Calculated properties

Compound & Case & Method & Remark & Quadrupole coupling C_Q of ¹⁷O [MHz] \\
\hline
amorphous InGaZnO4 & O atom (bonded to 1 In, 1 Ga and 1 Zn; to 1 In, 1 Ga and 2 Zn without the defect; 2.66 Å from the defect) at an O vacancy holding one H (charge +1; as H on metal; the missing O was bonded to 1 In, 1 Ga and 1 Zn; nearest metals Ga at 1.7 Å, Zn at 2.1 Å, In at 2.3 Å, Zn at 2.8 Å and Zn at 3.0 Å) & HSE06 on r2SCAN geometries & such values missed their lab check; a learned potential made the glass; the sign means little, as η is near 1 & 2.72 \\